Computed values

Crystal, Case, Theory, Remark, Result
bare TiN(100), "MoO2Cl2 adsorbed on a full inhibitor layer of 2,2,6,6-tetramethyl-3,5-heptanedione (enol) (bound by Hthd → C11H19O2* + ½ H2; 1.7 per nm²), less one molecule per cell,, 1.78 nm² cell", transition-state theory on optB88-vdW//r2SCAN+rVV10, not checked against measurements; its electronic state is in doubt; with estimated vibrations, "activation energy of non-dissociative desorption at 400 °C (Arrhenius) 4.26 eV; log10[k_des,mol (s⁻¹)] at 250 °C -22.0; log10[k_des,mol (s⁻¹)] at 400 °C -12.8; log10[k_des,mol (s⁻¹)] at 550 °C -7.0"
bare Cu(111), "reaction HfCp(NMe2)3 → Hf(C5H5)(NMe2)2* + NMe2* (HfCp(NMe2)3 = (cyclopentadienyl)tris(dimethylamido)hafnium) at a full inhibitor layer of butyltrihydroxysilane (bound by Si(nBu)(OH)3 → SiC4H11O3* + ½ H2; 5.4 per nm²), less one molecule per cell,, 1.48 nm² cell, gas at 10 Pa", transition-state theory on optB88-vdW//r2SCAN+rVV10, "not checked against measurements; a surface atom is drawn up, over an unknown barrier; from a constrained structure, not a true saddle; the final products' energy is unknown; the inhibitors move aside, over an unknown barrier; the reference layer relaxed to a lower form; with estimated vibrations", "log10(r_net / s⁻¹) per site at 150 °C, competing reactions neglected -43.5; log10(r_net / s⁻¹) per site at 250 °C, competing reactions neglected -36.2; log10(r_net / s⁻¹) per site at 350 °C, competing reactions neglected -31.3"
"bare NiSi(010) surface, indexed in Pnma with b as the shortest axis", "reaction MoCl5 → MoCl4* + Cl* at a full inhibitor layer of butanethiol (bound by BuSH → C4H9S* + H*; 4.4 per nm²), less one molecule per cell,, 1.13 nm² cell", r2SCAN+rVV10, not checked against measurements; an unconfirmed saddle; the reference layer relaxed to a lower form; the slab has a lower form, TS energy relative to separated reactants -1.96 eV; reaction barrier from the adsorbed state 0.15 eV
bare (0001) face of ruthenium, "reaction SiC4H10* + SiC4H9* + H* → Si2C4H11* + C4H9* at a full inhibitor layer of butylsilane (bound by SiH3(nBu) → SiC4H10* + H2; 6.3 per nm²), 1.57 nm² cell", transition-state theory on r2SCAN+rVV10, this method missed its lab check on layers' densities and losses; the products may lie far above their lowest places; with estimated vibrations, log10(k_rev/s⁻¹) at 250 °C 8.4
adsorbate-free amorphous Al2O3, "reaction Ru(tmm)(CO)3 → Ru(tmm)(CO)2* + CO (Ru(tmm)(CO)3 = tricarbonyl(trimethylenemethane)ruthenium) at a full inhibitor layer of (dimethylamino)trimethylsilane (bound by SiMe3(NMe2) → SiC4H12N* + CH3*; 0.9 per nm²), 1.11 nm² cell", optB88-vdW//r2SCAN+rVV10, not checked against measurements; an unconfirmed saddle; one patch of a glass that a learned potential made, "TS energy relative to separated reactants 0.37 eV; reaction barrier from the adsorbed state 1.47 eV; inhibitor-induced shift in transition-state energy (inhibited minus uninhibited surface, each at its best site) 0.50 eV"
"amorphous Si3N4, surface groups: 4.3 NH2/nm² + 4.3 NH/nm²", "HfCl4 adsorbed on a full inhibitor layer of pinacolborane (bound by HBpin + H* → BC6H12O2* + H2; 1.7 per nm²), 1.16 nm² cell, gas at 10 Pa", transition-state theory on rev-vdW-DF2//r2SCAN+rVV10, not checked against measurements; one patch of a glass that a learned potential made; the slab has a lower form; with estimated vibrations, "log₁₀ of the equilibrium fractional surface coverage of the undissociated molecule at 250 °C, reactions excluded -1.5"
a-HfO2 slab with 6.7 surface OH per nm², "reaction O-H* + Si(nPr)Cl3 → O-Si(nPr)Cl2* + HCl (Si(nPr)Cl3 = trichloro(propyl)silane), 1.19 nm² cell, gas at 10 Pa", transition-state theory on r2SCAN+rVV10, this method missed its lab check on sticking probabilities; a higher saddle may lie on the way; one patch of a glass that a learned potential made; other bonds change too; the saddle may be that of another motion, log10(k_rev/s⁻¹) at 250 °C 4.7; log10 of the reaction probability at 250 °C -1.8
a-SiO2 slab with 4.1 surface OH per nm², "reaction Co(CO)3(NO) → Co(CO)2(NO)* + CO at a full inhibitor layer of (dimethylamino)trimethylsilane (bound by SiMe3(NMe2) + H* → SiC3H9* + C2H7N; 2.8 per nm²), 1.45 nm² cell, gas at 10 Pa", transition-state theory on optB88-vdW//r2SCAN+rVV10, not checked against measurements; one patch of a glass that a learned potential made; the slab has a lower form; with estimated vibrations, "Arrhenius activation energy Ea with the adsorbed state as initial state, T = 250 °C 1.51 eV; lg(k/s⁻¹) for the reaction starting from the adsorbed state, 250 °C -1.0; log10(k_rev/s⁻¹) at 250 °C 11.5; log10 of the reaction probability at 250 °C -12.7"
bare (110) face of tungsten, "reaction [C4H12NSi]* + MoCp2H2 → H* + [C4H12NSi]MoH(C5H5)2* (MoCp2H2 = bis(cyclopentadienyl)dihydridomolybdenum) at a full inhibitor layer of bis(dimethylamino)dimethylsilane (bound by SiMe2(NMe2)2 → SiC4H12N* + C2H6N*; 1.3 per nm²), 1.48 nm² cell, gas at 10 Pa", transition-state theory on rev-vdW-DF2//r2SCAN+rVV10, "not checked against measurements; from a constrained structure, not a true saddle; other bonds change too; with estimated vibrations", "log10(r_net / s⁻¹) per site at 150 °C, competing reactions neglected -25.4; log10(r_net / s⁻¹) per site at 250 °C, competing reactions neglected -20.8; log10(r_net / s⁻¹) per site at 350 °C, competing reactions neglected -17.5"
H–Si(110) (every top-layer Si singly H-terminated), "MoCl5 adsorbed, 1.25 nm² cell", r2SCAN+rVV10, -, "adsorption-induced dipole moment per cell, positive if its positive end points away from the surface -0.21 e Å; ΔZPE for adsorption 0.01 eV; ΔS_ads^harm at 250 °C, 1 bar -167 J/(mol K)"
bare (110) face of molybdenum, "reaction MoO2Cl2 → MoO2Cl* + Cl* at a full inhibitor layer of phenylphosphonic acid (bound by PhPO3H2 → PC6H6O3* + ½ H2; 2.0 per nm²), 1.54 nm² cell, gas at 10 Pa", transition-state theory on r2SCAN+rVV10, "not checked against measurements; an unconfirmed saddle; other bonds change too; the product can fall back, so it assumes a further step that takes 1 s; with estimated vibrations", "log10(r_net / s⁻¹) per site at 250 °C, competing reactions neglected -5.3; log10(r_net / s⁻¹) per site at 400 °C, competing reactions neglected -4.1; log10(r_net / s⁻¹) per site at 550 °C, competing reactions neglected -3.4"
bare (110) face of tantalum, "inhibitor layer of aniline (bound by aniline → C6H6N* + ½ H2), 1.23 nm² cell", RPBE//r2SCAN+rVV10, r2SCAN+rVV10 missed its lab check on layers' densities and losses, reaction energy per added molecule from 0 to 0.8 per nm² -1.72 eV